1. gas-phase protolysis Ir(EtCp)(chd) + CH3OH → Ir(CH3O)(chd) + EtCpH, EtCpH: 1-ethylcyclopentadiene, chd: 1,3-cyclohexadiene: ωB97X-D3(BJ) reaction entropy at 298 K and 1 bar 33.9 J/(mol K), zero-point contribution to the reaction enthalpy -2.5 kJ/mol